DFT results

BiP₅ (bismuth phosphide) (space group P2₁/m) by r2SCAN + spin-orbit coupling (remark: The undoped crystal's own electrons and holes change the coefficient by 10 μV/K or more up to 10²⁰ per cm³ at 300 K, up to 10²⁰ at 600 K and up to 10²⁰ at 900 K, and the second set's often at heavier doping and lower temperature too. Those values, of which some even have their sign reversed, hang on the overlap, and on giving electrons and holes the same relaxation time. r2SCAN can close a real gap. HSE06 gives these bands no gap) → intrinsic carrier concentration n_i at T = 300 K 1.2e+20 cm^-3, intrinsic carrier concentration n_i at T = 600 K 1.7e+20 cm^-3, intrinsic carrier concentration n_i at T = 900 K 2.3e+20 cm^-3
Sc2TiRh5B2 (space group P4/mbm) by r2SCAN + spin-orbit coupling (remark: The undoped crystal's own electrons and holes change the coefficient by 10 μV/K or more up to 10²¹ per cm³ at 300 K, up to 10²¹ at 600 K and up to 10²¹ at 900 K, and the second set's often at heavier doping and lower temperature too. Those values, of which some even have their sign reversed, hang on the overlap, and on giving electrons and holes the same relaxation time. r2SCAN can close a real gap) → intrinsic carrier concentration n_i at T = 300 K 5.5e+21 cm^-3, intrinsic carrier concentration n_i at T = 600 K 5.5e+21 cm^-3, intrinsic carrier concentration n_i at T = 900 K 5.6e+21 cm^-3
Zr₂Pd₂InBi intermetallic (space group I4̄2d) by r2SCAN + spin-orbit coupling (remark: The undoped crystal's own electrons and holes change the coefficient by 10 μV/K or more up to 10¹⁹ per cm³ at 600 K and up to 10²⁰ at 900 K, and the second set's often at heavier doping and lower temperature too. Those values, of which some even have their sign reversed, hang on the gap, and on giving electrons and holes the same relaxation time. HSE06 gives these bands a gap of 0.56 eV) → intrinsic carrier concentration n_i at T = 300 K 5.9e+15 cm^-3, intrinsic carrier concentration n_i at T = 600 K 1.9e+18 cm^-3, intrinsic carrier concentration n_i at T = 900 K 1.7e+19 cm^-3
BiMgO₆Te (space group P3̄1c) by HSE06 + spin-orbit coupling → intrinsic carrier concentration n_i at T = 300 K 4.6e+20 cm^-3, intrinsic carrier concentration n_i at T = 600 K 7e+20 cm^-3, intrinsic carrier concentration n_i at T = 900 K 9.6e+20 cm^-3
Cu₂HgS₂Se₂Si (space group C2) by HSE06 + spin-orbit coupling → intrinsic carrier concentration n_i at T = 600 K 1.8e+14 cm^-3, intrinsic carrier concentration n_i at T = 900 K 2.2e+16 cm^-3
Al₅P₃Se₃ (space group Pmm2) by HSE06 + spin-orbit coupling → intrinsic carrier concentration n_i at T = 900 K 2.7e+15 cm^-3
CuPt-ordered AsGa₂P by HSE06 + spin-orbit coupling → intrinsic carrier concentration n_i at T = 900 K 6.6e+14 cm^-3
CdCu₂Se₂SiTe₂ (space group Fmm2) by HSE06 + spin-orbit coupling → intrinsic carrier concentration n_i at T = 600 K 5.3e+14 cm^-3, intrinsic carrier concentration n_i at T = 900 K 4.2e+16 cm^-3